DFT results

When interstitial C near the interface of SiO2 on the polar faces of 4H-SiC (model 3) (0.6 Å into the amorphous SiO2 from interface 2, the C face, (000-1), of 4H-SiC against SiO2, bonded to 1 C + 1 O at charge +2, bonded to 1 C + 1 H + 2 Si at charge -2) is calculated with r2SCAN (remark: one site in one model; one charge is only metastable; includes a wider rearrangement of the stack; the defect moves or rebonds away from this site; not converged with the cell's size; the same calculation in HSE06 missed its lab check), the position of the +2/+1 charge transition level relative to the valence-band maximum of 4H-SiC is -0.07 eV.